Simulation summary

ThCs₂Br₅Cl [I4mm]; r2SCAN+rVV10; energy offset between the first and second valence bands: 0.03 eV
Rb2UOs3O12 [C2]; HSE; largest sphere-integrated Os moment magnitude: 1.08 μB